Within PBEsol on rescaled r²SCAN geometries, (111) cleavage through a layer of substitutional Mo on Co sites in cubic CoSi2 in Fm-3m (fluorite-type structure, 2.05 Mo per nm² or 1 per 4 primitive cells of the plane, neutral cell, cut between atomic planes 1.53 Å apart, with Si outermost on both sides) (remark: not checked against measurements) is found to have a change in the relaxed work of separation per Mo atom (its segregation energy from the crystal to the new surface, negative if it embrittles) of -0.82 eV, a relative change in the relaxed work of separation (from the pure crystal's) of -7.8 % and a relaxed work of separation (both faces together) of 3.15 J/m².